First-principles data

MS2 run on VNi7Ge2 (I4/mmm), at 2 GPa finished: calculated band gap Eg = 0.00 eV
r2SCAN+rVV10 run on ZrSO (Pnma) finished: calculated band gap Eg = 2.41 eV
r2SCAN run on V2PdSi2 (P4/mbm), (001) in-plane biaxial strain of -1.5% finished: calculated band gap Eg = 0.00 eV
r2SCAN+rVV10 run on CaLaPt2Si4 (Amm2), cell parameters taken from CaLaNi2Si4 finished: calculated band gap Eg = 0.00 eV
rVV10 run on C6H4F4Br2P2 (P-1), under 4.5 GPa finished: calculated band gap Eg = 2.09 eV
optB88-vdW run on Y2Pt10In3Ga (Amm2) finished: calculated band gap Eg = 0.00 eV
r2SCAN run on LaGe3 (P6_3/mmc) finished: calculated band gap Eg = 0.00 eV
mTASK run on Fe2Pt3Pd7 (C2/m), [010], [100] shear strain component = +5.4% finished: calculated band gap Eg = 0.00 eV